According to DFT (PBEsol), Al-for-Hf substitution in a monoclinic HfO2(001) stack with TiN(111) electrodes on both sides (3.1 Å from the electrode's outer plane at interface 1, in the monoclinic HfO2, at a site bonded to 6 O, 6.3×10¹³ per cm²) (remark: one site in one model; the oxide holds a little charge at the Fermi level; only its sign was checked against measurements) has a Δφ_bn (positive if EWF rises) of 0.01 eV.